DFT results

r²SCAN gives the P_Si-H_i complex in 4H-carborundum (4H polytype, charge 0, Cs symmetry, local vibrational mode: the 5th highest of 5, mostly of atoms other than the defect's H and P, in a phonon gap) (remark: its lab check passed, but had no case like this) a harmonic wavenumber ν̃ of 650 1/cm.
RPBE//rev-vdW-DF2 gives CH3CH(CH3)CH3* → CH3C(CH3)CH3* + H* on the Al-terminated RuAl(100) surface (remark: not checked against measurements) a reaction energy for separately adsorbed reactants and products of 0.42 eV.
RPBE//rev-vdW-DF2 gives the bond-breaking step that turns adsorbed SiClF2 into adsorbed SiF2 plus chlorine adatom on Co/Si-terminated CoSi2(110) (remark: the saddle has no imaginary mode on a rigid slab) an Ea from the adsorbed reactant of 0.23 eV.
RPBE-D3//r²SCAN+rVV10 predicts that AlMe3 adsorbed on bare amorphous HfO2 (adsorbed as the whole molecule, 0.84 per square nanometre) (remark: not checked against measurements; one small patch, and a learned potential made the glass) has an E(adsorbate/surface) − E(surface) − ½E(Al2Me6) of -1.48 eV.
In experiments on Si (Fd-3m), the defect level above the valence band is 0.33 eV (for Pd, donor, +/0). HISS gives Pd on Si's site in diamond cubic Si (space group Fd-3m) (net spin 1 μB at charge +1 and 0 μB at charge 0) (remark: the spin is unsure; this method missed its lab check) a trap level Et − Ev (+/0) of 0.48 eV and a trap depth Ec − Et (+/0) of 0.94 eV.
r²SCAN+rVV10 gives the reaction Si-O + HBr → Si-Br + H-O of one molecule with one Si-O bond in OSG (SiCOH) with two methyl groups per three Si atoms (modeled as Si27C18O45H54) (at one 1.64 Å bond picked for a low product, with the attacked Si bonded to 3 O and 1 C, and the leaving O to 2 Si at an angle of 134° to the bond, at the transition state) (remark: the glass is a bond-switching model) a leaving-group distance d(Si–O_lg) at the attacked Si of 1.93 Å, a Si···Br separation of the attacked centre and the guest molecule's Br of 2.68 Å, a distance between the Br of the molecule and the transferred H of 2.04 Å and a distance between the leaving O and the transferred H of 1.00 Å.
rev-vdW-DF2 gives S_i within the layer of freestanding monolayer MoS2 (2H phase) under a biaxial tensile strain of 2% (remark: the same atoms are lower as another defect; not checked against measurements) a binding energy of the free neutral atom to the sheet (positive if bound) of -1.90 eV.
B2GP-PLYP-D3(BJ)//ωB97X-D3(BJ) gives Cl⁺ fragment ion production via e⁻ + AlCl2(NH3) → AlCl(NH3) + Cl⁺ + 2e⁻ in the gas phase (remark: not checked against measurements) a thermochemical reaction threshold ΔE(0 K) of 16.60 eV.
r²SCAN gives (100) cleavage of IrAl (space group Pm-3m, no. 221) (stepped cut, 4.23 × 4.23 Å cell) (remark: not checked against measurements) a Griffith work of fracture after relaxation (both fracture surfaces together, lowest-energy structure identified by r2SCAN) of 4.90 J/m2.
r²SCAN+rVV10 predicts that pristine AlN(10-10) after adsorption of 4.3 HCl/nm² (surface area of 0.93 nm² per cell) (remark: from a provisional projection) has a mean H-N ICOHP for added H bonded to 1 N of -8.53 eV and a mean ICOBI per H–N bond, added H with 1 N neighbours of 0.82.
r²SCAN gives an extra In atom in amorphous sp²-bonded BN (charge +1, mean over cells' lowest sites) (remark: the glass is a bond-switching model) an electrons lost by In according to Bader charge analysis of 0.78 e and a total magnetic moment of 0 μ_B.
RPBE predicts that Cd on Co's site in B20 CoSi (space group P213) (remark: not checked against measurements) has a P_min, lowest principal value of the elastic dipole tensor Pij (P > 0 for expansion) of 15.0 eV, a P2, elastic dipole tensor eigenvalue with P1 ≤ P2 ≤ P3 (positive for expansion) of 15.0 eV and a maximum eigenvalue of the elastic dipole tensor Pij (positive = expansive) of 19.5 eV.